Simulation summary

crystal  space group  system  theory  remark  result
CH(ads) on I-precovered Ir(111) with an I areal density of 5.8 × 10^14 cm⁻²  -  1.03 nm² cell  r2SCAN+rVV10//rev-vdW-DF2  the same calculation in rev-vdW-DF2 missed its lab check on clean surfaces  energy of formation from CH4(g) and H2(g) 0.98 eV; adsorption energy relative to that on the clean surface (positive = destabilized) 0.57 eV
gaseous PdS  -  name: palladium monosulfide  binary-encounter-Bethe (BEB) theory on Hartree-Fock orbitals with an ωB97M-V threshold  not checked against measurements; Hartree-Fock's electronic state may differ from DFT's  peak value of the total electron ionisation cross-section Q_ion 9.21 Å²; incident electron energy at maximum ionization cross section 68 eV
gaseous SnMe2Et  -  name: ethyldimethyltin  r2SCAN-D4//ωB97X-D3(BJ)  not checked against measurements  vertical ionization energy 7.11 eV; adiabatic ionization energy 6.32 eV; vertical electron affinity 0.84 eV; adiabatic electron affinity (AEA) 1.53 eV; anion VDE 1.87 eV
Cu(111) with an adatom  -  reaction CuCl2* + PMe3(g) → CuCl2(PMe3)* at the added Cu atom (originally bonded to 3 Cu), 1.37 nm² cell  rev-vdW-DF2//r2SCAN+rVV10  not checked against measurements; a ligand lies nearer to the terrace than to the adatom; a state may be metastable  reaction energy of ligand uptake -1.46 eV
Cu2O(100) with 5.6 bridging OH/nm² (model of native copper oxide)  -  tricarbonyl(trimethylenemethane)ruthenium adsorbed on a full inhibitor layer of butylphosphonic acid (bound by BuPO3H2 + OH* → PC4H10O3* + H2O; 5.6 per nm²), less one molecule per cell,, 1.43 nm² cell  transition-state theory on rev-vdW-DF2//r2SCAN+rVV10  not checked against measurements; the reference layer relaxed to a lower form; with estimated vibrations  lg(k_des/s⁻¹), molecular desorption, T = 150 °C 12.4
RhAl  Pm-3m  free-standing 1.05 nm thick (110) film, 5 atomic layers, 300 K, current along [1-10]  PBEsol on rescaled r2SCAN geometries  not checked against measurements  Sharvin conductance per unit width with E_F shifted by -0.2 eV 6.25 G₀/nm; Sharvin conductance per unit width with E_F shifted by -0.1 eV 5.66 G₀/nm; Sharvin conductance per unit width with E_F shifted by +0.1 eV 5.35 G₀/nm; Sharvin conductance per unit width with E_F shifted by +0.2 eV 6.16 G₀/nm
gas-phase dipolar dissociation e⁻ + FeCl2(CO)4 → FeCl2(CO)3⁻ + CO⁺ + e⁻  -  -  r2SCAN-D4//ωB97X-D3(BJ)  not checked against measurements  thermodynamic energy threshold E_thr at 0 K 11.64 eV
AlN  -  Fe_{i} defect, charge +2  HSE  -  on-site force constant of Fe along the softest direction 22.4 eV/Å²; on-site IFC of Fe (intermediate axis) 30.0 eV/Å²; on-site spring constant k_max of iron in the direction of greatest stiffness 30.0 eV/Å²
CH3CH(CH2)NC(CH3)NCH(CH3)CH3(ads) on Al-terminated CuAl2(001), θ phase  -  -  r2SCAN+rVV10//rev-vdW-DF2  the same calculation in rev-vdW-DF2 missed its lab check  formation energy referenced to gas-phase CH4, NH3 and H2 6.03 eV
loss of F from Al(CH3CH(CH2)CH3)F* forming Al(CH3CH(CH2)CH3)* and F* over Al3Ti(110) (Al-terminated)  -  -  optB88-vdW//rev-vdW-DF2  the same calculation in rev-vdW-DF2 missed its lab check  barrier height from the adsorbed reactant to the transition state 0.52 eV
gaseous SeCl(NEtMe)  -  name: chloro(ethylmethylamido)selenium  binary-encounter-Bethe (BEB) theory on Hartree-Fock orbitals with an ωB97M-V threshold  not checked against measurements  total electron-impact ionization cross section Q_ion(70 eV) 17.1 Å²; total electron-impact ionization cross section Q_ion(100 eV) 16.5 Å²; total electron-impact ionization cross section Q_ion(200 eV) 12.9 Å²; total electron-impact ionization cross section Q_ion(500 eV) 7.44 Å²; total electron-impact ionization cross section Q_ion(1000 eV) 4.48 Å²
reaction Ru(cyclo[CCHCHCHCH])(Cp)* → Ru(Cp)* + cyclo[CCHCHCHCH]* on Ru(0001)  -  -  harmonic transition-state theory on r2SCAN+rVV10//rev-vdW-DF2  the same calculation in rev-vdW-DF2 missed its lab check on barriers  log10 of the forward rate coefficient in s⁻¹ at 200 °C 4.5; log10 of the forward rate coefficient in s⁻¹ at 300 °C 6.0; log10 of the forward rate coefficient in s⁻¹ at 400 °C 7.1; log10 of the backward rate constant in site⁻¹ s⁻¹ at 300 °C and unit coverages 8.7
[Au(H2O)4]³⁺ + C5H7O2⁻ ⇌ [Au(C5H7O2)(H2O)3]²⁺ + H2O in water  -  ligand, in any protonation state: acetylacetonate  ωB97M-V/SMD//B3LYP-D4 with 12 explicit outer waters  this method missed its lab check; the method's mean absolute error on like measurements is 1.8 log units  log₁₀ K_bind (25 °C) 24.1; standard molar Gibbs energy of reaction at 25 °C -137.7 kJ/mol
amorphous In-Ga-Zn oxide (In:Ga:Zn = 10:1:1)  -  In atom (bonded to 6 O; 3.30 Å from the defect) at interstitial H (charge +1; as a hydroxyl; nearest metals Ga at 2.4 Å, In at 2.6 Å, In at 2.9 Å, In at 3.1 Å and In at 3.3 Å)  r²SCAN  not checked against measurements; a learned potential made the glass; includes a lasting rearrangement of the glass; without the cell's charged background, about 0.2 eV higher per unit of positive charge; with the core hole its sign may differ  initial-state indium 1s core-electron binding energy minus its mean value in the film without defects -0.21 eV; In 1s binding energy shift in the initial-state approximation, relative to the same atom without the defect -0.03 eV
Br⁻ formation from gaseous IrO2Br by electron-induced ion-pair dissociation, leaving IrO2⁺  -  -  ωB97M-V//ωB97X-D3(BJ)  not checked against measurements  thermodynamic energy threshold E_thr at 0 K 10.20 eV
the reaction AlCpCl* → Al(Cp)* + Cl* on Al/Co-terminated CoAl(110)  -  -  RPBE//rev-vdW-DF2  -  barrier height from the adsorbed reactant to the transition state 1.18 eV
amorphous gallium zinc oxide (Ga:Zn = 1:2 in atomic ratio) with interstitial hydrogen  -  156-atom sample no. 6  r²SCAN  a learned potential made the glass; not checked against measurements; the RPA puts such levels lower in energy  thermodynamic transition level (+1/-1) below E_C (most favorable site per charge state, only hydride configurations at q = -1) -0.40 eV; E_c − E(+1/-1), lowest-energy site for each charge state -0.40 eV
gaseous Zr(OtBu)3⁺  -  singlet, cation of: tris(tert-butoxo)zirconium  ωB97X-D3(BJ)  -  zero-point vibrational energy (ZPVE) 10.331 eV
the gas-phase dissociative ionization e⁻ + ZnEt(SH) → Zn(SH)⁺ + C2H5 + 2 e⁻  -  -  B2GP-PLYP-D3(BJ)//ωB97X-D3(BJ)  not checked against measurements  thermodynamic energy threshold E_thr at 0 K 10.95 eV
vapor-phase V(OH)2 splitting into neutral V(OH) and OH fragments  -  -  CCSD(T)//ωB97X-D3(BJ)  not checked against measurements  bond strength (BDE, 0 K) 5.42 eV
zinc blende Al0.83Sc0.17N with In on 2.08% of the cation sites  -  stress-free, one quasi-random Al39Sc8InN48 cell  r2SCAN+rVV10  -  average Bader charge of Al 2.49 e; average Bader charge of Sc 1.87 e; average Bader charge of In 1.48 e; average Bader charge of N -2.36 e
acac overlayer on the mixed Al/Ir termination of IrAl(110)  -  1.02 nm² cell, acac: acetylacetonate  r2SCAN+rVV10//rev-vdW-DF2  not checked against measurements; lies above a mixture of thinner and denser layers in rev-vdW-DF2  mean formation energy per adsorbate at 3.9 per nm², referenced to CH4(g), H2O(g) and H2(g) 5.16 eV
an isolated pair of neutral Cl and V atoms  -  lowest electronic state found, classical scattering by the repulsive part of the potential, by centre-of-mass energy  scalar-relativistic Hartree-Fock  not checked against measurements  transport cross section at 100 eV 3.32 Å²; transport cross section at 300 eV 1.92 Å²; transport cross section at 1000 eV 0.924 Å²; transport cross section at 3000 eV 0.415 Å²
InGaZnO4  P2/m  nearest-neighbor V_{In}–Si_{Ga} pair, Ga and Zn ordered in rows, charge -2, C1 symmetry, local vibrational mode: the 2nd highest of 4, mainly a stretch of O-Si  HSE06 at r2SCAN's lattice  its lab check passed, but had no case like this  harmonic wavenumber 886 cm⁻¹